Calculated properties

monoclinic ZrAuZn₁₁ (C2/m) / r²SCAN / wavelength of the reflectance dip: 520 nm / reflectance R(λ_dip): 54 %
LaSc3Ag4 (P4/mmm) / r²SCAN / avg. Bader vol. (La): 22.9 Å^3 / avg. Bader vol. (Sc): 13.0 Å^3 / avg. Bader vol. (Ag): 28.3 Å^3
monoclinic FeGaF₅ (C2/m) / r²SCAN+U / electron effective mass along the b axis: 0.48 m₀ / me* at 3° from c: 0.51 m₀ / me* at 3° from the (100) plane normal: 0.58 m₀
hexagonal Sr₂PdZn₂P₃ (P6₃/mmc) / r²SCAN / interband imaginary permittivity ε″ at 0.5 eV: 0.23 / interband imaginary permittivity ε″ at 0.75 eV: 2.0 / interband imaginary permittivity ε″ at 1 eV: 8.1 / interband imaginary permittivity ε″ at 1.25 eV: 2.8 / interband imaginary permittivity ε″ at 1.5 eV: 1.5 / interband imaginary permittivity ε″ at 2 eV: 5.6